DFT results

DFT-PBE gives a neutral vacant germanium site (Va_Ge) (6-fold site) in Ge5SiN8 [R-3m] (28-atom simulation cell) (remark: doubtful: the moment doesn't fit the electron count, so bands are partly filled on this k-mesh) a total magnetic moment per cell of 1 μ_B and a maximum site-projected spin moment of 0.133 μ_B.
DFT (LDA) predicts that a (11-20) slab of In2NAs [R3m] (d_slab = 3.9 Å) has a valence band maximum below the vacuum level of 5.39 eV.
DFT-PBEsol predicts that the (10-10) surface of Nb2C [P-3m1] (13.6 Å film) has an electronic DOS in a window of about ±0.2 eV centered on the Fermi energy of 0.661 states/eV per atom.
PBE+D3(BJ) predicts that InAl3O6 [R3] has a conduction-band effective mass of 0.35 mₑ.